| Crystal | Space group | Case | Theory | Result |
|---|---|---|---|---|
| NbZr4N4 (100) | I4/m, no. 87 | 3.5 Å film | DFT-r2SCAN | surface formation energy 2.20 J/m2 |
| VSCl | C2/m, no. 12 | - | rVV10 | bulk elastic modulus 40 GPa |
| CaRuNiSi2 | I-4m2 | (100) surface, 5.9 Å film | DFT-HSE06 | density of states N(E) averaged over approximately E_F ± 0.2 eV 0.424 states/eV per atom |
| Sn5CdTe5S | Cm, no. 8 | - | DFT-r2SCAN | density ρ 6.056 g/cm³; average nearest-neighbor distance 2.889 angstrom; lattice parameter a 7.660 angstrom; cell length b 13.11 angstrom; c-axis length 8.014 angstrom; lattice parameter β (conventional cell) 110.4 ° |